RPBE run on fcc Cu Σ5(310)[001] symmetric tilt grain boundary with substitutional Au, one Au atom per 0.20 nm² of boundary, pulled along its normal at 0 K with the lateral lattice held, 40-site bicrystal 3.6 Å across at its narrowest with boundaries 12 Å apart, strain counted from the clean bicrystal's length, tension positive finished: tensile stress at 0% strain = -0.8 GPa, tensile stress at 3% strain = 3.2 GPa, tensile stress at 6% strain = 6.5 GPa, tensile stress at 9% strain = 9.0 GPa, tensile stress at 12% strain = 11.2 GPa, tensile stress at 15% strain = 12.2 GPa
r²SCAN run on pure Ag (fcc) Σ9 (221)[1-10] symmetric tilt boundary, pulled along its normal at 0 K with the lateral lattice held, 80-site bicrystal 5.8 Å across at its narrowest with boundaries 14 Å apart, 450 eV cutoff, strain counted from the clean bicrystal's length, tension positive (remark: not fully relaxed; a rearranged structure's, as it has already given way in part) finished: tensile stress at 18.75% strain = 6.0 GPa, tensile stress at 19.5% strain = 6.1 GPa, tensile stress at 21% strain = 6.0 GPa, tensile stress at 24% strain = 5.5 GPa